Simulation summary

[PBEsol on rescaled r²SCAN geometries] TaC (tantalum(IV) carbide) in Fm-3m, point defect P_i, P kicks out one C and occupies its site, P2 partial pressure of 1 bar, neglecting compound formation (remark: not checked against measurements; the small cell strains the interstitial, raising its energy): common logarithm of the equilibrium P-to-host atom ratio in solid solution at 100 °C = -83.3, common logarithm of the equilibrium P-to-host atom ratio in solid solution at 400 °C = -47.9, common logarithm of the equilibrium P-to-host atom ratio in solid solution at 800 °C = -31.5
[r²SCAN+rVV10 on rescaled r²SCAN geometries] WSi2 (tungsten silicide) in I4/mmm, point defect P_i, in equilibrium with P2 at 1 bar, compound phases excluded (remark: not checked against measurements): common logarithm of the equilibrium P-to-host atom ratio in solid solution at 100 °C = -79.7, common logarithm of the equilibrium P-to-host atom ratio in solid solution at 400 °C = -46.2, common logarithm of the equilibrium P-to-host atom ratio in solid solution at 800 °C = -30.6
[r2SCAN meta-GGA] CoAl (cobalt monoaluminide) in Pm-3m, point defect P_i, p(PH3) = p(H2) = 1 bar, assuming no compound formation (remark: not checked against measurements; run without spin, though r2SCAN would give the crystal moments; the small cell strains the interstitial, raising its energy): common logarithm of the equilibrium P-to-host atom ratio in solid solution at 100 °C = -83.7, common logarithm of the equilibrium P-to-host atom ratio in solid solution at 400 °C = -45.8, common logarithm of the equilibrium P-to-host atom ratio in solid solution at 800 °C = -28.1
[r²SCAN+rVV10 on rescaled r²SCAN geometries] Mo3Si (trimolybdenum silicide) in Pm-3n, point defect P_i, p(PH3) = p(H2) = 1 bar, assuming no compound formation (remark: not checked against measurements): common logarithm of the equilibrium P-to-host atom ratio in solid solution at 100 °C = -70.0, common logarithm of the equilibrium P-to-host atom ratio in solid solution at 400 °C = -38.2, common logarithm of the equilibrium P-to-host atom ratio in solid solution at 800 °C = -23.3